DFT results

Q: What does PBEsol+DMFT give for ordered Hf0.5Zr0.5CoPtZn (space group P-4m2)?
A: The highest long-lived on-site d-electron moment in the paramagnetic (PM) phase is 0.716 Bohr magnetons, the largest equal-time local magnetic moment of any d shell is 1.513 Bohr magnetons and the m*/m_band is 2.152.